First-principles data

compound  system  method  remark  shortest Sn-S distance (Sn with 5 neighbors) [Å]  longest Sn-S distance (Sn with 5 neighbors) [Å]
monolayer SnS in the SnS-type structure  at -2% strain along the armchair axis with the other axis held, uniform polarization reversal at fixed lattice, at the transition state  r²SCAN+rVV10  not checked against measurements  2.55  3.16